At the r2SCAN+rVV10 level, the 99Ru Mössbauer resonance in Tl2RuCl6 [I4/mmm, No. 139] shows an isomer shift against Ru metal (Ru) of -0.37 mm/s, a quadrupole coupling (Ru) of 1.48 mm/s, a field gradient Vzz (Ru) of 19.2 ×10²¹ V/m² and a field gradient's asymmetry (Ru) of 0.00.
At the r2SCAN+rVV10 level, the 99Ru Mössbauer spectrum of La3RuTe2 [I4/mmm] shows an isomer shift against Ru metal (Ru) of 0.27 mm/s, a quadrupole coupling (Ru) of 1.27 mm/s, a field gradient Vzz (Ru) of 16.4 ×10²¹ V/m² and a field gradient's asymmetry (Ru) of 0.00.
According to DFT-r2SCAN, the 99Ru Mössbauer resonance in ScMgRu4Ga2 [P4/mmm, No. 123] has an isomer shift against Ru metal (Ru) of -0.49 mm/s, a quadrupole coupling (Ru) of -0.16 mm/s, a field gradient Vzz (Ru) of -2.05 ×10²¹ V/m² and a field gradient's asymmetry (Ru) of 0.58.
According to DFT-r2SCAN, the 99Ru Mössbauer resonance in LaRuPd2Al4 [R-3m, No. 166] has an isomer shift against Ru metal (Ru) of -0.43 mm/s and a quadrupole coupling (Ru) of 0.03 mm/s.
At the DFT-r2SCAN level, the 99Ru Mössbauer resonance in NbCrRuZn [F-43m, No. 216] shows an isomer shift against Ru metal (Ru) of -0.20 mm/s and a quadrupole coupling (Ru) of 0.00 mm/s.
According to DFT-r2SCAN, the 99Ru Mössbauer resonance in Ru2AuZn9 [P4/mmm, No. 123] has an isomer shift against Ru metal (Ru) of -0.69 mm/s, a quadrupole coupling (Ru) of -0.08 mm/s, a field gradient Vzz (Ru) of -0.98 ×10²¹ V/m² and a field gradient's asymmetry (Ru) of 0.00.
At the DFT-r2SCAN level, the 99Ru Mössbauer spectrum of ScNiRuZn [F-43m] shows an isomer shift against Ru metal (Ru) of -0.39 mm/s and a quadrupole coupling (Ru) of 0.00 mm/s.
According to r2SCAN+rVV10, the 99Ru Mössbauer spectrum of C12H16Cl3N8Ru [C2/c] has an isomer shift against Ru metal (Ru) of -0.40 mm/s, a quadrupole coupling (Ru) of -2.07 mm/s, a field gradient Vzz (Ru) of -26.8 ×10²¹ V/m² and a field gradient's asymmetry (Ru) of 0.40.
At the DFT-r2SCAN level, the 99Ru Mössbauer spectrum of ZrRuAl5 [P4/mmm] shows an isomer shift against Ru metal (Ru) of -0.20 mm/s, a quadrupole coupling (Ru) of 0.00 mm/s, a field gradient Vzz (Ru) of 0.064 ×10²¹ V/m² and a field gradient's asymmetry (Ru) of 0.00.
According to DFT-r2SCAN, the 99Ru Mössbauer resonance in Y2NiRuAl [Imm2, No. 44] has an isomer shift against Ru metal (Ru) of 0.03 mm/s, a quadrupole coupling (Ru) of -0.98 mm/s, a field gradient Vzz (Ru) of -12.6 ×10²¹ V/m² and a field gradient's asymmetry (Ru) of 0.59.
At the DFT-r2SCAN level, the 99Ru Mössbauer resonance in double perovskite Sr2DyRuO6 shows an isomer shift against Ru metal (Ru) of 0.08 mm/s, a quadrupole coupling (Ru) of 0.04 mm/s, a field gradient Vzz (Ru) of 0.51 ×10²¹ V/m² and a field gradient's asymmetry (Ru) of 0.89.
At the DFT-r2SCAN level, the 99Ru Mössbauer resonance in Sc4RuAl [C2/c, No. 15] shows an isomer shift against Ru metal (Ru) of 0.32 mm/s, a quadrupole coupling (Ru) of 1.06 mm/s, a field gradient Vzz (Ru) of 13.6 ×10²¹ V/m² and a field gradient's asymmetry (Ru) of 0.99.
At the DFT-r2SCAN level, the 99Ru Mössbauer resonance in Ta3Ru [P4/mmm, No. 123] shows an isomer shift against Ru metal (Ru) of -0.05 mm/s, a quadrupole coupling (Ru) of -0.54 mm/s, a field gradient Vzz (Ru) of -6.93 ×10²¹ V/m² and a field gradient's asymmetry (Ru) of 0.00.
According to DFT-r2SCAN, the 99Ru Mössbauer resonance in YRuSi2 [P21/m, No. 11] has an isomer shift against Ru metal (Ru) of -0.23 mm/s, a quadrupole coupling (Ru) of -0.27 mm/s, a field gradient Vzz (Ru) of -3.49 ×10²¹ V/m² and a field gradient's asymmetry (Ru) of 0.54.
According to DFT-r2SCAN, the 99Ru Mössbauer spectrum of Zr2MnRu [Fm-3m] has an isomer shift against Ru metal (Ru) of 0.12 mm/s and a quadrupole coupling (Ru) of 0.00 mm/s.
According to DFT-r2SCAN, the 99Ru Mössbauer resonance in filled skutterudite CeRu4As12 has an isomer shift against Ru metal (Ru) of -0.37 mm/s, a quadrupole coupling (Ru) of 0.48 mm/s, a field gradient Vzz (Ru) of 6.18 ×10²¹ V/m² and a field gradient's asymmetry (Ru) of 0.00.